Calculated properties

## eta-Hf3N2 in #166
r²SCAN results
electronic density of states near the Fermi level (within about 0.4 eV): 0.292 states/eV per atom